CsCaSb [P4/nmm] / r2SCAN+rVV10 / formation energy per atom: -1.0 eV atom⁻¹